Calculated properties

- amorphous In-Ga mixed oxide with a molar In-to-Ga ratio of 1:5, O atom (bonded to 3 Ga at 1.84 to 1.89 Å) (the highest in coupling of 3 such), defect-free, melt-quenched sample 6: r2SCAN with semicore states (remark: such values missed their lab check; a learned potential made the glass) quadrupole coupling C_Q of ¹⁷O 6.00 MHz
- water-induced Si–C bond rupture facilitated by aqueous NH$_3$ in the organosilicate low-k model compound Si(OH)F$_2$-CH$_3$, 1 M etchant, 3 more waters treated explicitly, associative channel: ωB97M-V/SMD//B3LYP-D4 (remark: this method missed its lab check) electronic energy of the reactant complex relative to the separated reactants -52.8 kJ/mol, electronic energy of the first transition state relative to the separated reactants (Si-O forms and H transfer) -13.1 kJ/mol, electronic energy of the intermediate relative to the separated reactants (adduct) -69.9 kJ/mol, electronic energy of the second transition state relative to the separated reactants (Si-C breaks and H transfer) 87.2 kJ/mol, electronic energy of the product complex relative to the separated reactants -135.9 kJ/mol
- MoCl$_4$ + HBr → MoBrCl$_3$ + HCl (gas-phase protonolysis): transition-state theory with Eckart tunneling on PW6B95-D3(BJ)//ωB97X-D3(BJ) (remark: the same calculation in ωB97M-V missed its lab check on rates) log10 of the rate constant in cm³ molecule⁻¹ s⁻¹ (100 °C, high-pressure limit) -20.4, log10 of the rate constant in cm³ molecule⁻¹ s⁻¹ (200 °C, high-pressure limit) -18.7, log10 of the rate constant in cm³ molecule⁻¹ s⁻¹ (300 °C, high-pressure limit) -17.5, log10 of the rate constant in cm³ molecule⁻¹ s⁻¹ (400 °C, high-pressure limit) -16.7
- reaction Co(acac)3* → Co(CH3C(O)CHC(CH2)O)(acac)2* + H* on Co/Si-terminated CoSi(100) precovered with 1.3 acac per nm², 1.56 nm² cell, acac: acetylacetonate: rev-vdW-DF2 C-H distance in the transition state (breaking bond) 1.68 Å, magnitude of the transition state's imaginary frequency (rigid slab) 600 cm-1, net Bader charge on the adsorbate in the transition state -1.10 e, zero-point correction to the forward barrier -0.15 eV
- H-passivated Si(110) surface with one H per top-layer Si, ordered monolayer of the alkene C14H28 (Si-H* + R-CH=CH2 → Si-CH2CH2R*, R = dodecyl), 3.19 × 10¹⁴ molecules/cm², 2 per cell: rev-vdW-DF2 (remark: this kind of calculation missed its lab check) monolayer thickness (from the uncoated surface's top atom to the molecules', not counting H) 11.7 Å
- amorphous Ga-Zn oxide (Ga:Zn = 1:5), Zn atom (bonded to 4 O; 2.80 Å from the defect) at interstitial H (charge +1; as a hydroxyl; nearest metals Zn at 2.5 Å, Zn at 2.5 Å, Zn at 2.6 Å, Zn at 2.8 Å and Zn at 2.9 Å): HSE06 on r2SCAN geometries (remark: such values missed their lab check; a learned potential made the glass; includes a lasting rearrangement of the glass) quadrupole coupling C_Q of ⁶⁷Zn -12.4 MHz
- process H$_2$O$_2$ + Mo(O)$_2$(OH)(NHMo(O)$_2$(OH)) → Mo(O)$_2$(OH)(NH$_2$) + Mo(O)$_2$(OH)(OOH) in the aqueous phase, pure water as a continuum only, non-dissociated solutes at 1 mol/L: DLPNO-CCSD(T)/CBS//B3LYP-D4 plus ωB97M-V/SMD solvation (remark: checked against only a few measurements) Gibbs energy of reaction at 25 °C -58.7 kJ/mol
- zinc-blende ZnTe, Sr$_{Zn}$, chemical potentials referenced to the elemental phases: r2SCAN+rVV10 with HSE06 band edges (remark: not converged with the cell's size; not checked against measurements) formation energy with Fermi level in mid gap -0.99 eV, most stable charge with Fermi level in mid gap 0.00 e
- SnS-type monolayer PbSnSe$_2$ with Sn and Se in the upper half and Pb and Se in the lower half, second-lowest form kept from a search in a 2×2 cell, on the polar form's lattice, space group Cmm2: r2SCAN+rVV10 (remark: not checked against measurements; only roughly relaxed, and may have returned to the polar or another known form) energy relative to the polar form 9.00 meV per 4-atom cell, magnitude of the electrostatic potential step across it 0.64 V, thickness between its outer atomic planes 2.83 Å
- hydroxylated cubic bixbyite In$_2$O$_3$(111) with 3.4 bridging OH groups per nm², reaction O-H* + InMe2(dmp) → O-InMe2* + NMe2Pr (first ligand exchange; dmp = 3-dimethylaminopropyl), lateral cell area of 1.78 nm²: RPBE//r2SCAN+rVV10 (remark: not checked against measurements) reaction energy (from the separated reactants to the separated products) -0.43 eV, reaction energy (from the separated reactants to the separated products, at the best site found) -1.02 eV, reaction energy (from the separated reactants to the adsorbed products, before desorption) -0.17 eV, desorption energy of the gaseous product -0.26 eV
- CH$_3$F* → CH$_3$* + F*, Al/Cu-terminated θ-CuAl$_2$(101): harmonic transition-state theory on RPBE//rev-vdW-DF2 log10 of the forward rate constant in s⁻¹ (200 °C) 7.8, log10 of the forward rate constant in s⁻¹ (300 °C) 8.7, log10 of the forward rate constant in s⁻¹ (400 °C) 9.2, log10 of the backward rate constant in s⁻¹ (300 °C, per site at unit coverages) -9.0, log10 of the reaction probability per collision from the gas (300 °C) -6.2
- B1 MgO, Ti$_{Mg}$-Na$_{Mg}$ pair, charge -1, spin 1, about C2v symmetry, nucleus: O with 5 Mg at 2.03 to 2.10 Å and 1 Ti at 2.20 Å, 2.2 Å from the atom with the most spin, mean of 2 alike: r2SCAN on HSE06 geometries (remark: in a test radical the isotropic part was over 25% off the all-electron value) isotropic ¹⁷O hyperfine coupling a -2.37 MHz, axial ¹⁷O hyperfine coupling b (A∥ = a + 2b) 1.57 MHz
- the aqueous cleavage of the Ge-O bond of Ge(OH)3-OGe(OH)3 (a cluster model of GeO2) by water, 4 further explicit waters, in pure water, associative path: ωB97M-V/SMD//B3LYP-D4 (remark: this method missed its lab check) electronic energy of the reactant complex relative to the separated reactants -73.6 kJ/mol, electronic energy of the first transition state relative to the separated reactants (Ge-O forms) -52.4 kJ/mol, electronic energy of the first intermediate relative to the separated reactants (adduct) -56.6 kJ/mol, electronic energy of the second transition state relative to the separated reactants (H transfer) -36.9 kJ/mol, electronic energy of the second intermediate relative to the separated reactants (adduct) -37.3 kJ/mol, electronic energy of the third transition state relative to the separated reactants (H transfer) -29.6 kJ/mol
- Ir atom occupying an Ta site in amorphous Ta$_{50}$N$_{32}$O$_{18}$, averaged over the different sites: PBEsol on r2SCAN geometries (remark: not checked against measurements; a learned potential made the glass; only 1 site gave a value; sites were chosen for an easy hop of the host's atom) activation energy of the vacancy hop relative to Ta's own (barrier difference less binding) 0.13 eV
- C on N's site with added H near the interface of SiO2 on the polar faces of GaN, 3.9 Å from the SiO$_2$/Ga-face GaN(0001) interface (interface 1), on the GaN side: HSE (remark: one site in one model) net spin moment (charge state +1) 1 μB, largest Hirshfeld spin of one atom, on C (charge state +1) 0.41 μB
- monoclinic ZrO$_2$ (space group No. 14), Ga$_{Zr}$-C$_{O}$ pair, charge +2, spin 1/2, on the O site with 3 Zr at a mean 2.09 Å, about C1 symmetry, nucleus: O with 1 C at 1.34 Å and 2 Zr at 2.18 to 2.22 Å, 1.34 Å from the atom with the most spin: PBEsol on HSE06 geometries isotropic ¹⁷O hyperfine coupling a -2.68 MHz, axial ¹⁷O hyperfine coupling b (A∥ = a + 2b) -13.4 MHz, quadrupole coupling eQVzz/h of ¹⁷O -6.44 MHz, net spin on the atom (in its Voronoi cell) 0.087 electrons
- monolayer TiOF$_2$ in the NbOI$_2$ structure, in a form with the cell's two metals shifted opposite ways, on the polar form's lattice: GGA-PBEsol (remark: not checked against measurements; the polar form is unstable) energy relative to the polar form -33.34 meV per 8-atom cell
- Mg segregated at the Σ3 (112)[1-10] symmetric tilt grain boundary in fcc Ir, A = 0.72 nm² per solute: GGA-PBEsol (remark: only its sign in r2SCAN was checked against measurements) Rice-Wang change in the work of separation per solute atom (negative if embrittling) (solute at its most stable site on either fracture surface) -1.48 eV
- HCN(a) → CN(a) + H(a) on the Rh(100) facet: harmonic transition-state theory on rev-vdW-DF2 (remark: this method missed its lab check on barriers) log10 of the forward rate constant in s⁻¹ (200 °C) 7.7, log10 of the forward rate constant in s⁻¹ (300 °C) 8.7, log10 of the forward rate constant in s⁻¹ (400 °C) 9.4, log10 of the backward rate constant in s⁻¹ (300 °C, per site at unit coverages) 6.4, log10 of the reaction probability per collision from the gas (300 °C) 0.0
- Cl/Ru(10-10) with 2.2 Cl atoms nm⁻² adsorbed on the originally clean surface, A = 0.92 nm² per surface cell: r2SCAN+rVV10 (remark: its electronic state is in doubt; r2SCAN+rVV10's magnetism here may be an artefact) mean Bader charge (added Cl bonded to 2 Ru) -0.48 e, mean Cl-Ru bond length (added Cl bonded to 2 Ru) 2.391 Å
- Pca2₁ ZrO$_2$ with 3.12% Sc on cation sites and 1.56% Cl on anion sites, zero stress, single Zr$_{31}$ScO$_{63}$Cl SQS cell, homogeneous polarization switching with polar and spacer layers interchanged: r²SCAN (remark: not checked against measurements; another path to the same state is lower) switching barrier 66.3 meV per formula unit
- zinc-blende GaP (space group No. 216), V$_{P}$-Mg$_{Ga}$ pair, q = +1, S = 1/2, approximately C_3v symmetry: DD-PBE0 on HSE06 geometries (remark: this charge is never the stable one) net spin on all the Ga atoms 0.62 electrons, net spin on all the Mg atoms 0.14 electrons, net spin on all the P atoms 0.24 electrons
- acetylacetone (enol) adsorbed on GaAs(100)-(2×2), ending in As-S pairs, intact molecule, surface coverage 0.78 nm^-2: r2SCAN+rVV10 deformation energy of the surface 0.02 eV, deformation energy of the adsorbate 0.02 eV, interaction energy of the deformed adsorbate and surface -0.88 eV, nonlocal dispersion term of the adsorption energy -0.41 eV
- the reaction Co(CH2CHCH2)(CO)3(g) + 3 H2O2(g) → Co(s) + 3 CO2(g) + 3 CO(g) + 11/2 H2(g): r2SCAN+rVV10//rev-vdW-DF2 (remark: this method missed its lab check, putting depositions too far uphill) electronic reaction energy -5.13 eV, reaction free energy with each gas at 1 bar (200 °C) -10.71 eV, reaction free energy with each gas at 1 bar (300 °C) -11.63 eV, reaction free energy with each gas at 1 bar (400 °C) -12.55 eV
- β-Si$_3$N$_4$(0001) with NH$_2$ at 6.0 × 10¹⁴ cm⁻² and NH at 6.0 × 10¹⁴ cm⁻², reaction Al-N-H* + Ti(NMe2)4 → Al-N-Ti(NMe2)3* + HNMe2 (next cycle's ligand exchange; following N-H* + AlMe3 → N-AlMe2* + CH4 and then N-AlMe2* + NH3 → N-AlMe(NH2)* + CH4 and then N-AlMe(NH2)* + NH3 → N-Al(NH2)2* + CH4; the grafted Al is bonded to one N and two NH2 of the surface), lateral cell size 1.50 nm²: r2SCAN+rVV10 (remark: not checked against measurements) adsorption energy before reaction (negative if bound) -0.89 eV, reaction energy (from the separated reactants to the separated products) -0.48 eV, reaction energy (from the separated reactants to the adsorbed products, before desorption) -0.79 eV, desorption energy of the gaseous product 0.31 eV
- thermal ALD of TiN on N/Ti-terminated TiN(100) using Ti(CH3)Cl3 and then (CH3)2NNH2, doses: 10 Pa for 2 s then 100 Pa for 10 s, with 5 s purges: a mean-field microkinetic model on RPBE//rev-vdW-DF2 (worse than guessing on published processes) (remark: this model missed its lab check; the model lacks some of a nitride's states, so a lack of growth may be false; growth from the precursor alone may be false; the model has no sink for the precursor's carbon, so any that stays limits growth; no growth of TiN, with solid C favoured; that may be false, as this functional puts deposition too far uphill) net N growth per cycle (200 °C) 0.00 atoms/nm², net Ti growth per cycle (200 °C) 0.00 atoms/nm², net N growth per cycle (300 °C) 0.012 atoms/nm², net Ti growth per cycle (300 °C) 0.014 atoms/nm²
- dissociation of adsorbed CH$_3$CH$_2$CH$_2$ to adsorbed CH$_3$CHCH$_2$ and H on Sc/Si-terminated ScSi(010) (unit cell with c < a < b): optB88-vdW//rev-vdW-DF2 (remark: the same calculation in rev-vdW-DF2 missed its lab check) activation barrier from the adsorbed reactant 0.77 eV
- amorphous SiO$_2$ with one OH group per six Si atoms (Si$_{36}$O$_{75}$H$_6$ model), one Cl2 molecule: transition-state theory on rev-vdW-DF2 on r2SCAN+rVV10 geometries (remark: not checked against measurements; the glass is a bond-switching model; may hold only below about 10^3 Pa; uncertain by an order of magnitude or more; a real film may be far more permeable; in some cells a lower path may be missing, or counted from a lower form of the glass) log10 of the permeability in mol/(m s Pa) (dilute gas, 25 °C, median over 5 cells) -39.2
- diamond-cubic Ge, S$_{Ge}$-Bi$_{Ge}$ pair, at the measured lattice, charge +1, atom: Ge with 1 S at 2.40 Å and 3 Ge at 2.44 to 2.47 Å, 2.4 Å from the defect: r²SCAN Bader charge of Ge (ground state) 0.24 e, change in the Bader charge of Ge (from the perfect crystal) 0.24 e
- amorphous In-Zn mixed oxide with a molar In-to-Zn ratio of 5:1, O atom (bonded to 3 In and 1 Zn; 2.65 Å from the defect) at interstitial H (charge -1; as a hydroxyl; nearest metals Zn at 2.5 Å, In at 2.6 Å, In at 2.9 Å, In at 2.9 Å and In at 3.0 Å): HSE06 on r2SCAN geometries (remark: such values missed their lab check; a learned potential made the glass; it may ionize in a larger cell; metals trap two of the electrons, and in HSE06 such forms are almost never as stable as charge +1) quadrupole coupling C_Q of ¹⁷O 3.16 MHz
- amorphous In-Zn oxide (In:Zn = 2:1), In atom (bonded to 4 O; 3.63 Å from the defect) at an O vacancy holding one H (charge -1; as H on metal; the missing O was bonded to 4 In; nearest metals In at 1.7 Å, In at 2.4 Å, In at 2.5 Å, In at 2.5 Å and Zn at 2.8 Å): HSE06 on r2SCAN geometries (remark: such values missed their lab check, which had only other elements; a learned potential made the glass; it may ionize in a larger cell; metals trap two of the electrons, and in HSE06 such forms are almost never as stable as charge +1; includes a lasting rearrangement of the glass) quadrupole coupling C_Q of ¹¹⁵In 318 MHz
- amorphous multicomponent oxide with In, Ga and Zn cations in a mole ratio of 3:2:1, In atom (with a share of the trapped electrons; neighbours O at 2.15, 2.25, 2.37 and 2.55 Å; nearest metal In at 3.16 Å; 2.63 Å from the defect) at interstitial H (charge -1; as a hydroxyl; nearest metals In at 2.6 Å, Ga at 2.6 Å, In at 2.6 Å, In at 2.6 Å and Ga at 2.9 Å): LAK on r2SCAN geometries (remark: such values missed their lab check, which had only other elements; a learned potential made the glass; it may ionize in a larger cell; metals trap two of the electrons, and in HSE06 such forms are almost never as stable as charge +1) quadrupole coupling C_Q of ¹¹⁵In 328 MHz, field-gradient asymmetry η 0.26